DFT results

In2Al4P3Sb3 in P3m1 was studied in LDA (remark: doubtful: it includes the strain energy of another functional's geometry), where its formation energy per atom equals -0.23 eV atom⁻¹.